{"compound": "hexagonal TiTl2Ge3O9", "space_group": "P63/m", "method": "r²SCAN", "shear modulus [GPa]": 32.9, "Young's modulus [GPa]": 86.1, "Poisson's ratio σ": 0.31, "volumetric mass density [g/cm^3]": 6.20, "inverse volume compressibility [GPa]": 73.0, "universal anisotropy index (5G_V/G_R + K_V/K_R − 6)": 0.73}
{"compound": "Nb2VMo5", "space_group": "I4/mmm", "method": "r²SCAN", "shear modulus [GPa]": 96.9, "Young's modulus [GPa]": 256, "Poisson's ratio σ": 0.32, "volumetric mass density [g/cm^3]": 9.40, "inverse volume compressibility [GPa]": 241, "universal anisotropy index (5G_V/G_R + K_V/K_R − 6)": 0.53}
{"compound": "hexagonal NbCuSe2", "space_group": "P63mc", "method": "r²SCAN", "shear modulus [GPa]": 48.7, "Young's modulus [GPa]": 127, "Poisson's ratio σ": 0.30, "volumetric mass density [g/cm^3]": 6.92, "inverse volume compressibility [GPa]": 103, "universal anisotropy index (5G_V/G_R + K_V/K_R − 6)": 0.15}
{"compound": "monoclinic PdNi3TiZr2As4", "space_group": "Pm", "method": "r²SCAN", "shear modulus [GPa]": 65.7, "Young's modulus [GPa]": 171, "Poisson's ratio σ": 0.30, "volumetric mass density [g/cm^3]": 7.60, "inverse volume compressibility [GPa]": 142, "universal anisotropy index (5G_V/G_R + K_V/K_R − 6)": 0.12}
{"compound": "cubic V4SiSe8", "space_group": "F-43m", "method": "r²SCAN", "shear modulus [GPa]": 39.1, "Young's modulus [GPa]": 95.4, "Poisson's ratio σ": 0.22, "volumetric mass density [g/cm^3]": 5.32, "inverse volume compressibility [GPa]": 56.6, "universal anisotropy index (5G_V/G_R + K_V/K_R − 6)": 0.12}
{"compound": "hexagonal Ga2Cs3F9", "space_group": "P63/mmc", "method": "r²SCAN", "shear modulus [GPa]": 12.1, "Young's modulus [GPa]": 31.3, "Poisson's ratio σ": 0.29, "volumetric mass density [g/cm^3]": 4.65, "inverse volume compressibility [GPa]": 24.5, "universal anisotropy index (5G_V/G_R + K_V/K_R − 6)": 0.11}
{"compound": "monoclinic VSr2S4", "space_group": "P21/m", "method": "r²SCAN+rVV10", "shear modulus [GPa]": 17.3, "Young's modulus [GPa]": 45.2, "Poisson's ratio σ": 0.30, "volumetric mass density [g/cm^3]": 3.41, "inverse volume compressibility [GPa]": 36.6, "universal anisotropy index (5G_V/G_R + K_V/K_R − 6)": 2.1}
{"compound": "chalcopyrite MgSnAs2", "space_group": "I-42d", "method": "r²SCAN+rVV10", "shear modulus [GPa]": 24.5, "Young's modulus [GPa]": 64.1, "Poisson's ratio σ": 0.31, "volumetric mass density [g/cm^3]": 4.44, "inverse volume compressibility [GPa]": 55.0, "universal anisotropy index (5G_V/G_R + K_V/K_R − 6)": 0.83}
{"compound": "orthorhombic Ga3La3Ge", "space_group": "Imm2", "method": "r²SCAN", "shear modulus [GPa]": 41.5, "Young's modulus [GPa]": 101, "Poisson's ratio σ": 0.22, "volumetric mass density [g/cm^3]": 6.33, "inverse volume compressibility [GPa]": 59.0, "universal anisotropy index (5G_V/G_R + K_V/K_R − 6)": 0.16}
{"compound": "half-Heusler PtHfGe", "method": "r²SCAN", "shear modulus [GPa]": 67.9, "Young's modulus [GPa]": 179, "Poisson's ratio σ": 0.32, "volumetric mass density [g/cm^3]": 12.8, "inverse volume compressibility [GPa]": 164, "universal anisotropy index (5G_V/G_R + K_V/K_R − 6)": 0.41}
{"compound": "hexagonal Pr2O3", "method": "r²SCAN", "shear modulus [GPa]": 45.7, "Young's modulus [GPa]": 123, "Poisson's ratio σ": 0.34, "volumetric mass density [g/cm^3]": 6.85, "inverse volume compressibility [GPa]": 125, "universal anisotropy index (5G_V/G_R + K_V/K_R − 6)": 3.1, "measured": "density = 6.9 g/cm³ (hexagonal, 298 K)"}
{"compound": "Ba2AuZn", "space_group": "R3m", "method": "r²SCAN+rVV10", "shear modulus [GPa]": 5.4, "Young's modulus [GPa]": 14.8, "Poisson's ratio σ": 0.36, "volumetric mass density [g/cm^3]": 5.74, "inverse volume compressibility [GPa]": 15.6, "universal anisotropy index (5G_V/G_R + K_V/K_R − 6)": 2.0}
{"compound": "La4Cu2N", "space_group": "C2/m", "method": "r²SCAN", "shear modulus [GPa]": 18.9, "Young's modulus [GPa]": 50.6, "Poisson's ratio σ": 0.34, "volumetric mass density [g/cm^3]": 6.62, "inverse volume compressibility [GPa]": 51.9, "universal anisotropy index (5G_V/G_R + K_V/K_R − 6)": 0.42}
{"compound": "orthorhombic MnV2Si6", "space_group": "C222", "method": "r²SCAN", "shear modulus [GPa]": 161, "Young's modulus [GPa]": 373, "Poisson's ratio σ": 0.16, "volumetric mass density [g/cm^3]": 4.96, "inverse volume compressibility [GPa]": 182, "universal anisotropy index (5G_V/G_R + K_V/K_R − 6)": 0.03}
{"compound": "TaFeGe", "space_group": "P-62m", "method": "r²SCAN", "shear modulus [GPa]": 93.2, "Young's modulus [GPa]": 240, "Poisson's ratio σ": 0.29, "volumetric mass density [g/cm^3]": 11.9, "inverse volume compressibility [GPa]": 190, "universal anisotropy index (5G_V/G_R + K_V/K_R − 6)": 0.75}
{"compound": "rhombohedral RhPtO2", "space_group": "R-3m", "method": "r²SCAN", "shear modulus [GPa]": 71.0, "Young's modulus [GPa]": 193, "Poisson's ratio σ": 0.36, "volumetric mass density [g/cm^3]": 11.5, "inverse volume compressibility [GPa]": 211, "universal anisotropy index (5G_V/G_R + K_V/K_R − 6)": 0.98}